Calculated properties

Task: estimate the r2SCAN meta-GGA result for LiMgZn<sub>3</sub>Al (R3m) (remark: doubtful).
Answer: density of states within about 0.4 eV of the Fermi level 0.227 states/eV per atom

Task: estimate the rVV10 result for SnGe2Sb2Te6 (R3m) (at 6 GPa).
Answer: density of states within about 0.4 eV of the Fermi level 0.286 states/eV per atom